Simulation summary

Calculations on rhombohedral Sc<sub>2</sub>SbSe (space group R-3m) with DFT-r2SCAN yield a ρλ perpendicular to the c-axis of 16.03 10⁻¹⁶ Ω m² and an out-of-plane (c-axis) ρλ product of 17.19 10⁻¹⁶ Ω m².